compound	space group	functional	result
tetragonal Ti8Si5C	I-4	PET-OMat-S (machine-learned potential)	Hill shear modulus 73.25 GPa; VRH Young's modulus 185.7 GPa; second-order elastic constant C11 301.1 GPa; second-order elastic constant C12 66.69 GPa; second-order elastic constant C13 58.41 GPa; second-order elastic constant C33 238.3 GPa
rhombohedral ZnHfO3	R-3	PBEsol	Hill shear modulus 39.84 GPa; VRH Young's modulus 110.8 GPa; second-order elastic constant C11 298.6 GPa; second-order elastic constant C12 167.6 GPa; second-order elastic constant C13 101.2 GPa